Computed values

- Fe-Ru-Cu-Al compound FeRu3Cu2Al6 in #107: DFT (PBEsol) bulk modulus 177 GPa
- Sc-Zr-Pt compound Sc2ZrPt3 in #71: SevenNet-l3i5 (machine-learned potential) bulk modulus 146 GPa
- ScZrIr2 in P4/mmm: MACE-MPA-0 (machine-learned potential) (remark: doubtful: it relaxed to a cell whose proportions differ from the given one's by over 8%) bulk modulus 160 GPa
- Mn-Fe-Al compound Mn2FeAl3 in #123: DFT (r2SCAN) (remark: doubtful: it relaxed to a cell whose proportions differ from the given one's by over 8%) bulk modulus 69 GPa
- HfAuAl in F-43m: DFT (LDA) bulk modulus 144 GPa
- CaAuCu in Imm2: DFT (PBEsol) bulk modulus 76 GPa
- hafnium niobium nitride (HfNbN2) in #187, 1 + 1 superlattice: DFT (PBEsol) bulk modulus 305 GPa
- TiTa2SiC4 in P3m1: hybrid DFT (HSE06) bulk modulus 209 GPa